Calculated properties

Calculations on Cl substituting for C paired with B substituting for C (Cl<sub>C</sub>–B<sub>C</sub>) in 4H-silicon carbide (4H polytype, charge +1, spin 1/2, on the hexagonal site of C and the quasi-cubic site of C, about Cs symmetry, nucleus: Cl with 4 Si at 2.24 to 2.49 Å, part of the defect, 2.49 Å from the atom with the most spin) with HSE06 (remark: the isotropic part lacks core polarization; in a test radical the isotropic part was over 25% off the all-electron value) yield a ³⁵Cl isotropic HFCC of 50.7 MHz and an anisotropic ³⁵Cl hyperfine parameter b (A∥ = a + 2b) of 1.43 MHz. With transition-state theory with Eckart tunneling on r2SCAN-D4//ωB97X-D3(BJ), we obtain for the gas-phase protolysis Pt(MeCp)(CH3)2(OH) + H2O → Pt(MeCp)(CH3)(OH)2 + CH4 (remark: the same calculation in ωB97M-V missed its lab check on rates) a log10 of the bimolecular rate constant in cm³/(molecule·s) at 100 °C (high-pressure limit) of -33.2, a log10 of the bimolecular rate constant in cm³/(molecule·s) at 200 °C (high-pressure limit) of -29.3, a log10 of the bimolecular rate constant in cm³/(molecule·s) at 300 °C (high-pressure limit) of -26.6 and a log10 of the bimolecular rate constant in cm³/(molecule·s) at 400 °C (high-pressure limit) of -24.7. Calculations on the reactant complex of the gas-phase abstraction Cu(iPr-amd) + NH2 → Cu(CH3CH(CH3)NC(CH3)NC(CH3)CH3) + NH3 (doublet; iPr-amd: N,N'-diisopropylacetamidinate) with PW6B95-D3(BJ)//ωB97X-D3(BJ) (remark: not checked against measurements) yield a H − H(separated reactants) at 298 K of -202.6 kJ/mol. Calculations on Co/Ag(2 ML)/Pt(111) (single adatom, pseudomorphic film) with PBEsol (remark: the added element's arrangement is assumed) yield a distance to the closest Ag atom at the energetically most favorable site of 2.52 Å, a h<sub>ad</sub> at the global-minimum site (zero at the clean surface's outermost atom) of 1.90 Å, a Bader charge at the preferred adsorption site of 0.25 e, an absolute value of the Hirshfeld-projected spin moment on the adatom, most stable site of 2.13 μB and an E<sub>hcp</sub> − E<sub>fcc</sub> of 0.014 eV. Calculations on an In atom (with a share of the trapped electrons; neighbours O at 2.18, 2.20, 2.35 and 2.49 Å; nearest metal In at 2.78 Å; 4.08 Å from the defect) at interstitial H (charge -1; as a hydroxyl; nearest metals Ga at 2.3 Å, Ga at 2.5 Å, Ga at 2.5 Å, Ga at 2.6 Å and In at 3.0 Å) in amorphous indium-gallium oxide (1:2 In:Ga) with r2SCAN ΔSCF (remark: not checked against measurements; a learned potential made the glass; metals trap two of the electrons, and in HSE06 such forms are almost never as stable as charge +1; includes a lasting rearrangement of the glass; without the cell's charged background, about 0.2 eV higher per unit of positive charge) yield a XPS chemical shift ΔE<sub>b</sub> of the In 3d level relative to its mean in the defect-free film of -0.52 eV. With LAK on r2SCAN geometries, we obtain for cubic ZnS (F-43m) with I on 6.25% of the S sites (1.6×10²¹ cm⁻³) (periodic array of neutral dopants, at the undoped r2SCAN lattice, no spin-orbit coupling) (remark: not checked against measurements) a VBM energy of the doped crystal relative to the pristine VBM, after alignment at the host cores of -0.029 eV, an unfolded spectral weight of the valence band maximum of 95 %, an I character at the top of the valence band of 5.5 %, a ΔE<sub>C</sub> on doping (host-core aligned) of -0.136 eV, an unfolded weight at the conduction band edge E<sub>c</sub> of 69 % and an iodine character of the conduction band edge of 0.4 %. Calculations on Pd substituting for Sn (Pd<sub>Sn</sub>) in rutile tin dioxide (charge -1, spin 1/2, about C2h symmetry, nucleus: Sn with 6 O at 2.00 to 2.08 Å, 3.19 Å from the atom with the most spin, mean of 2 alike) with PBEsol on HSE06 geometries yield an integrated spin magnetization in the atom's Voronoi volume of 0.003 electrons. Calculations on Zn migration by the vacancy mechanism in Ti2N in P42/mnm (on Ti's site, paired with a vacancy of Ti) with r2SCAN (remark: not checked against measurements) yield a vacancy–solute binding energy, positive for attraction of 0.30 eV. Calculations on the reaction Ru(C6H6)(chd)* → Ru(C6H6)* + chd* on Ru(10-15) precovered with 5.9 CO per nm² (1.69 nm² cell, chd: 1,3-cyclohexadiene) with harmonic transition-state theory on rev-vdW-DF2 (remark: this method missed its lab check on clean surfaces' barriers; the barrier may be too high, as the path starts above the reactants' lowest state; any barrier to entering the layer is left out; DFT didn't follow the whole path; may be too fast, as any rise to the separated fragments isn't counted) yield a log₁₀ of the reaction probability per gas-surface collision at 300 °C, without blocking by the layer of 0.0. With rev-vdW-DF2//r2SCAN+rVV10, we obtain for the etch step *RuCl3 + *Cl → RuCl4(g) (the Ru is an adatom, and takes Cl from the terrace) on RuAl(110) with a terrace Cl coverage of 1.0 nm⁻² (periodic surface cell, 1.00 nm² in area) (remark: not checked against measurements; its electronic state is in doubt; r2SCAN+rVV10's magnetism here may be an artefact) an energy change to the adsorbed product in its lowest-energy binding mode found of -0.42 eV. With r2SCAN+rVV10, we obtain for the ligand transfer F* + Al(NMe2)3 → NMe2* + AlF(NMe2)2, which hands NMe2 to a top Li atom (originally bonded to 5 F) on LiF(100) (1.18 nm² cell) a zero-point correction to the adsorption energy before reaction of 0 eV. Calculations on Si substituting for Zr paired with C substituting for O (Si<sub>Zr</sub>–C<sub>O</sub>) in monoclinic zirconia (charge -2, at a 4-fold site of O, C1 symmetry, local vibrational mode: the 2nd highest of 2) with r2SCAN (remark: its lab check passed, but had no case like this; the structure may be metastable in r2SCAN; may lie within the host's longitudinal optical band) yield an ω<sub>harm</sub> of 852 1/cm, a harmonic wavenumber for ²⁸Si → ³⁰Si isotopic substitution at the Si atom of the defect of 849 1/cm, a harmonic frequency with ¹³C substituted for ¹²C at the defect C atom of 837 1/cm and a harmonic vibrational frequency with ¹⁸O substituted for ¹⁶O at an O site 1.66 Å from the defect Si atom of 824 1/cm. Calculations on a surface Ti atom (bonded to H and 8 Si; 0.1 Å below the adsorbate-free surface's top heavy atom) beside reacted AlHMe2 (split into C2H6Al (on Si and Ti) and H (on Si and Ti)) on bare C54-TiSi2(001) (coverage 0.64 per nm²) with r2SCAN on r2SCAN+rVV10 geometries (remark: the thin slab distorts; the surface is metastable, as it has a lower form; other products may be lower) yield an initial-state Bader charge of Ti (no core hole) of 1.25 e and a Bader charge on Ti in the core-hole state, including the charge of the hole of 0.84 e. With PBEsol on HSE06 geometries, we obtain for Ga substituting for Mg paired with Ga substituting for Mg (Ga<sub>Mg</sub>–Ga<sub>Mg</sub>) in rock-salt magnesium oxide (q = -1, S = 1/2, ~C_2h) (remark: this charge is never the stable one) a net unpaired spin on all gallium atoms combined of 0.48 electrons, a net unpaired spin on all magnesium atoms combined of 0.04 electrons and a net unpaired spin on all oxygen atoms combined of 0.48 electrons. With ωB97M-V/SMD//B3LYP-D4, we obtain for the aqueous oxidation of the Si-Si bond of Si(OH)F-Si on an edge of a ten-atom cage cut from silicon and capped with H, as on a (100) face (a cluster model of silicon) by ClO⁻ (3 further explicit waters, etchant at 1 mol/L, multistep oxidation) (remark: this method missed its lab check; the change with temperature is unreliable; rough, as its top isn't a saddle; only the oxidant's O transfer was searched, and its Cl transfer may be much faster) a Gibbs energy of activation at 80 °C taken as the largest increase from the reactants or any preceding minimum of 33.2 kJ/mol and a log10 of the reaction rate per bond in 1/s from the Eyring equation at 80 °C with 1 M etchant of 8.0. With ωB97X-D3(BJ), we obtain for the gas-phase protonolysis TS for BBr<sub>2</sub>NH<sub>2</sub> + NH<sub>3</sub> → BBr(NH<sub>2</sub>)<sub>2</sub> + HBr (along the singlet reaction coordinate) a length of the forming H–Br bond of 2.01 Å and a MBO of the forming H–Br bond of 0.31. Calculations on interstitial Ag in Zn2SnO4 in P4122 with DD-RSH-CAM (remark: a lower state may be missing; this method missed its lab check on levels) yield a zero-phonon line for electron capture in charge state +2 of 3.01 eV, a lattice reorganization energy λ (e⁻ capture, initial q = +2) of 1.17 eV, a PL band maximum ħω_max for radiative capture of a CBM electron in charge state +2 of 1.84 eV and a FWHM at 300 K of the luminescence from electron capture by a centre of charge +2 of 0.70 eV. With PBEsol on r2SCAN geometries, we obtain for Os diffusion via vacancies in ditungsten carbide (W<sub>2</sub>C) in P-31m (at a W lattice site with a paired W vacancy, rich limits bounded by the pure elements or by spontaneously forming vacancies, no competing compounds included) (remark: the same calculation in r2SCAN missed its lab check; diffusion in real samples may be far faster) an activation energy of diffusion with equilibrium vacancies, W-rich of 4.39 eV and an activation energy of diffusion with equilibrium vacancies, C-rich of 4.28 eV. With harmonic transition-state theory on r2SCAN+rVV10//rev-vdW-DF2, we obtain for the reaction Rh(EtCp)(cod)* → Rh(cyclo[CCH2CH2CHCHCH2CH2CH])(EtCp)* + H* on Rh(211) precovered with 1.1 (EtCp) per nm² (1.78 nm² cell, cod: 1,5-cyclooctadiene) (remark: the same calculation in rev-vdW-DF2 missed its lab check on clean surfaces' barriers; an adsorbate's ring lies on the surface, and has nearly left its metal; DFT didn't follow the whole path; the slab's lower magnetic state isn't used; may be too fast, as any rise to the separated fragments isn't counted) a log10(k<sub>f</sub>/s⁻¹) at 200 °C of 11.8, a log10(k<sub>f</sub>/s⁻¹) at 300 °C of 11.8 and a log10(k<sub>f</sub>/s⁻¹) at 400 °C of 11.9. With ωB97X-D3(BJ), we obtain for the reactant complex of the gas-phase ligand exchange Ta((CH3)3CN)(N(CH3)2)3 + BH3 → TaH((CH3)3CN)(N(CH3)2)2 + BH2N(CH3)2 (in the singlet electronic state) a distance between the B and N atoms that become bonded in the reaction of 3.41 Å and a Mayer bond order (MBO) of the B–N bond created during the reaction of 0.00. With r2SCAN, we obtain for Si substituting for Ga paired with Mn substituting for Ga (Si<sub>Ga</sub>–Mn<sub>Ga</sub>) in wurtzite gallium nitride in P6<sub>3</sub>mc (charge +1, Cs symmetry, local vibrational mode: the highest of 8, mainly a stretch of N-Si) a modal KE fraction (N neighbour, 1.75 Å from defect Si) of 0.69, a fractional contribution of the defect's silicon atom to the kinetic energy of the mode of 0.21 and an angle between the c axis and the displacement of the defect Si atom of 1 degrees. With RPBE on r2SCAN geometries, we obtain for substitutional Ga on the Mo site in amorphous MoN (mean of the per-site values) (remark: not checked against measurements; a learned potential made the glass) an E<sub>f</sub> of the substitutional defect relative to bulk Ga and bulk Mo of 1.44 eV. With HSE06 ΔSCF on r2SCAN+rVV10 geometries, we obtain for a surface Hf atom (bonded to 6 O, and to Br of the adsorbate; 1.8 Å below the adsorbate-free surface's top heavy atom) beside the adsorbed product of the step O-HfBr3* + H2O → O-HfBr2(OH)* + HBr (earlier: HfBr4 binds at O-H and loses Br as HBr) on hydroxylated m-HfO<sub>2</sub>(-111) with terminal and bridging OH coverages of 2.3 and 2.3 nm⁻² (surface concentration Γ = 0.76 nm⁻²) (remark: its lab check passed, but had no case like this; its calibration, in a metal, may not carry over; the product may have lower forms; less sure for a transition metal in a compound) a Hf 4f7/2 binding energy (referenced to the vacuum level of the adsorbate-free surface, calibrated to one measured line) of 21.45 eV. Calculations on the F-43m CdTe host with lithium incorporated at 6.25% of the cadmium lattice positions (9.0×10²⁰ cm⁻³) (neutral dopant repeated periodically, cell clamped at the dopant-free r2SCAN+rVV10 lattice, SO coupling ignored) with TASK on r2SCAN geometries (remark: not checked against measurements) yield a no. of itinerant holes per dopant atom of 1.